When the (010) facet of LiVTiSe4 in No. 8 (5.2 Å film) is calculated with r²SCAN, the work function is 5.45 eV.
When a two-dimensional structure of ZrSnS2Te2 is calculated with SOGGA (remark: doubtful), the work function is 5.28 eV.
When the (010) facet of ScIn2GaN4 in No. 12 (4.8 Å film) is calculated with AM05 (remark: doubtful), the work function is 4.06 eV.
When the (001) facet of Pt2Pd5 in No. 12 (18.2 Å film) is calculated with r2SCAN+SOC, the work function is 4.73 eV.
We ran HSE06 on the (10-10) facet of PdNi2Au3Sn6 in No. 164 (3.6 Å film) (remark: doubtful) and found that its work function is 4.45 eV.
We ran LDA on a film with its surfaces parallel to the (100) planes of Fe2Pt2Ni5 (about 12 Å thick (on the ordered crystal's own axes)) and found that its work function is 5.23 eV.
We ran HSE06 on the (110) facet of Ir3CuAl4 in No. 123 (10.5 Å film) and found that its work function is 5.11 eV.
When the (11-20) facet of CoPdNi2 in No. 160 (7.7 Å film) is calculated with HSE06 (remark: doubtful: the run may have ended in a false, metastable or unconverged electronic or spin state), the work function is 4.34 eV.
We ran HSE06 on the (110) facet of Ta8Ir in No. 139 (13.7 Å film) and found that its work function is 4.95 eV.
We ran r2SCAN+D3(BJ) on the (100) facet of Y4Ga2O in No. 139 (6.7 Å film) and found that its work function is 2.85 eV.
When the (110) facet of CrTiZrN3 in No. 107 (4.3 Å film) is calculated with HSE06, the work function is 2.69 eV.
When a neutral S monovacancy (next to 2 Mo and 1 Ta) in a sheet of TaMo2S6 (27-atom cell) is calculated with r2SCAN+SOC, the work function is 5.70 eV.